Formula  Space group  Theory  Result  expt.
BaAg₂GeSe₄  I222  r2SCAN+rVV10  elastic shear modulus 16.2 GPa; Young's modulus (Y) 42.9 GPa; Poisson's coefficient ν 0.33; ρ 5.84 g/cm³; B 37.5 GPa; universal anisotropy factor A_U 0.71  density = 5.821 g/cm³ (orthorhombic, X-ray density)
Ba₂BiFeS₅  Pnma  r2SCAN+rVV10 shifted to the HSE06 gap  zero-frequency electronic refractive index 2.53; electronic contribution to the dielectric constant 6.39; real refractive index (589 nm) 2.78; birefringence in the long-wavelength limit 0.026; birefringence at a wavelength of 589 nm 0.058; direct absorption edge (α = 1 μm⁻¹) 2.42 eV  -
RbCo2SbCl8  R-3  r2SCAN+U+rVV10  effective mass of electrons 12.00 m₀  -
Ti3Te4  P63/m  r2SCAN+rVV10  magnetic moment per atom 0.07 Bohr magnetons per atom  -
Sc₂Ir₃Al₉  C2/c  r2SCAN meta-GGA  Sc 3d orbital occupancy per atom 2.0; barycentre of the filled part of the Sc 3d band referenced to the Fermi energy -1.86 eV; Ir 5d orbital occupancy per atom 8.2; barycentre of the filled part of the Ir 5d band referenced to the Fermi energy -3.36 eV; Al 3p orbital occupancy per atom 2.2; barycentre of the filled part of the Al 3p band referenced to the Fermi energy -3.75 eV  -
Fe₂NiPt₃  P4/mmm  r2SCAN meta-GGA  magnetic moment on the iron atom 3.28 μ_B; magnetic moment on the nickel atom 0.96 μ_B  -
Ba5Zn5Ga2  C2/m  r2SCAN meta-GGA  mean atomic volume 33.1 Å³/atom  -
WH2Br6  C2/c  r2SCAN+U+rVV10  W 5d orbital occupancy per atom 4.4; centroid of the occupied W 5d PDOS (E_VBM = 0) -3.38 eV; H 1s orbital occupancy per atom 0.5; centroid of the occupied H 1s PDOS (E_VBM = 0) -5.30 eV; Br 4p orbital occupancy per atom 5.3; centroid of the occupied Br 4p PDOS (E_VBM = 0) -2.38 eV  -
Pr₃Sb₅O₁₂  I4̄3m  r2SCAN shifted to the HSE06 gap  direct absorption edge (α = 10 μm⁻¹) 4.30 eV; α at 589 nm (direct transitions only) 0.00 per μm; photovoltaic efficiency limit of a 0.5 μm film from direct optical transitions 0.0 %  -
La₃ScP₅  P6₃/mcm  r2SCAN meta-GGA  abs(C_Q) for Sc 0.771 MHz; highest ν_NQR(Sc) 0.165 MHz  -
HfPdAu₆  C2/m  r2SCAN meta-GGA  intensity reflection coefficient at 450 nm 52 %; intensity reflection coefficient at 550 nm 51 %; intensity reflection coefficient at 633 nm 51 %; intensity reflection coefficient at 650 nm 52 %  -
CaMn₃O₆  P2₁/c  r2SCAN+U  heat of formation -2.30 eV/atom  -
PdPtTeO₆  P3̄1c  r2SCAN meta-GGA  ΔE_hull 16 meV atom⁻¹; E_coh per atom 3.97 eV/atom; ρ 8.12 g/cm³; E_form (SOC) -0.740 eV/atom  -
CaHfBi  P4/nmm  r2SCAN+rVV10  shortest Hf–Hf bond length 3.10 Å; shortest Hf–Bi distance 3.12 Å; shortest Ca–Bi distance 3.16 Å  -
Al₂SiTe₆  C2/c  r2SCAN+rVV10 shifted to the HSE06 gap  zero-frequency electronic refractive index 2.79; electronic contribution to the dielectric constant 7.81; real refractive index (589 nm) 3.42; birefringence in the long-wavelength limit 0.508; birefringence at a wavelength of 589 nm 1.047; direct absorption edge (α = 1 μm⁻¹) 2.05 eV  -
ScMnCo₄  F4̄3m  r2SCAN meta-GGA  magnetic moment per atom 1.65 Bohr magnetons per atom  -